DFT results

At the DFT-PBEsol level, B3 aluminum phosphide shows a directionally averaged hole effective mass (harmonic mean) of 0.343 m_0.